Simulation summary

crystal; symmetry; case; functional; remark; result
MnPtSi₂; #4; FM spin arrangement; vdW-DF-cx; -; "density of states within about 0.2 eV of the Fermi level 0.318 states/eV per atom; spin polarisation near the Fermi level -36.89 %; largest spin moment on one atom 1.109 μB"
KCuS; #63; -; PET-MAD-S 1.6 (machine-learned potential); -; volume 21.5 Å³/atom
C₁₀H₄Br₄N₂; #9; -; HSE06+D3(BJ); doubtful: the cell isn't fully relaxed; theoretical smallest direct gap 4.308 eV
WCo₅; #65; +2.4% isotropic strain within the (001) plane; r2SCAN; -; "density of states within about 0.2 eV of the Fermi level 0.862 states/eV per atom; spin polarisation near the Fermi level -48.25 %; largest spin moment on one atom 1.682 μB"
Sr₂IrH₅; #107; -; mTASK; -; theoretical smallest direct gap 1.988 eV
Ti₃ZrBi₂P₂; #187; ordered P3m1 structure with 23% unlike-atom pairs; PBEsol; doubtful: a label or description may not fit the structure that was computed; energy of formation -0.90 eV/atom
LaNa3Se3; R-3; -; r2SCAN; -; "density 3.651 g/cm³; mean distance to the nearest neighbour 2.851 Å; lattice constant a 8.089 Å; lattice constant c 21.42 Å; mean distance from the Se site to its 6 nearest neighbours 2.945 Å"
InGaCdO4; R3m; -; PBEsol; doubtful; hole mass (harmonic mean over directions) 0.909 m_e
Ga₂Al₃PAs₄; #44; -; GW (G₀W₀@r2SCAN); -; theoretical band gap 2.09 eV
VSn₄S₄Se₆; #156; -; rev-vdW-DF2; -; energy of formation -0.43 eV/atom
MgIn₂S₃; #164; -; TM; -; energy of formation -0.78 eV/atom
PbSnMgTe₃; #15; ordered C2 structure with 71% unlike-atom pairs; HSE06; doubtful: a label or description may not fit the structure that was computed; theoretical band gap 0.74 eV
In3Ga3N2As4; P3m1; -; PBE0; -; theoretical smallest direct gap 0.775 eV
CaCuSb₂; #129; -; r2SCAN; -; volume 24.1 Å³/atom
HfZrSnO₆; #107; -; PBEsol; -; mean electron mass 0.30 m_e
PtS2; R-3m; at 8 GPa; HSE06+D3; -; change in volume -12.83 %